Be5Fe (space group F-43m, No. 216) by DFT-LDA -> net magnetic moment μ 0.19 Bohr magnetons per atom
NpP2 (space group P4/nmm) by hybrid DFT (HSE06) -> net magnetic moment μ 1.02 Bohr magnetons per atom
FeRh7 (space group I4/mmm, No. 139) by DFT-LDA -> net magnetic moment μ 0.34 Bohr magnetons per atom
Ni3Au4 (space group I4/mmm, No. 139), +1.2% uniaxial strain along [100] by DFT (r2SCAN) -> net magnetic moment μ 0.17 Bohr magnetons per atom
1T-VSe2 (space group P-3m1, No. 164), at 1.5 GPa by DFT-LDA -> net magnetic moment μ 0.10 Bohr magnetons per atom
TaMnGaC (space group P-6m2) by DFT (r2SCAN) -> net magnetic moment μ 0.76 Bohr magnetons per atom
LaFeO3 (space group R-3c), spins parallel by HSE12s -> net magnetic moment μ 1.00 Bohr magnetons per atom; vs experiment: LaFeO3 (orthorhombic perovskite, Pnma): saturation moment per atom 0.0088 μB (single crystal, in a saturating field, weak ferromagnetic moment of canted antiferromagnet)
SrCuO2 (space group Cmcm, No. 63), +2% uniaxial strain along [010], other dimensions held by HISS -> net magnetic moment μ 0.25 Bohr magnetons per atom
FeMn5 (space group P4/mmm) by hybrid DFT (HSE06) (remark: doubtful: the cells may be in different spin or electronic states, so their differences needn't come from the stated change) -> net magnetic moment μ 2.54 Bohr magnetons per atom
CeRu2Sb2 (space group I4/mmm, No. 139) by DFT (PBEsol) -> net magnetic moment μ 0.15 Bohr magnetons per atom
AlVO3 (space group C2/m, No. 12), spins parallel by DFT (PBEsol) -> net magnetic moment μ 0.40 Bohr magnetons per atom
Fe5Si (space group P-62m, No. 189), +1% biaxial strain in the (0001) plane, other dimensions held by DFT (PBEsol) -> net magnetic moment μ 0.74 Bohr magnetons per atom
Ni2Cu4Al (space group R3m, No. 160), -2.4% biaxial strain in the (0001) plane by HSE03 -> net magnetic moment μ 0.18 Bohr magnetons per atom
W2MoVTe8 (space group P3m1, No. 156), -1.5% biaxial strain in the (0001) plane by MS0 -> net magnetic moment μ 0.08 Bohr magnetons per atom
Pt5Ni4Co (space group P4/mmm), +3.6% shear strain between [110] and [001] by DFT (r2SCAN) -> net magnetic moment μ 0.73 Bohr magnetons per atom
RbCrSe2O8 (space group P-3, No. 147), spins parallel by TASK -> net magnetic moment μ 0.25 Bohr magnetons per atom